Simulation summary

| Crystal | Symmetry | Theory | Remark | Debye temperature from elastic constants [K] |
|---|---|---|---|---|
| Ta3NbMo4 | Im-3m | r2SCAN | doubtful | 329.6 |
| Sr2AlGeAs | #11 | MACE-MPA-0 (machine-learned potential) | - | 216.4 |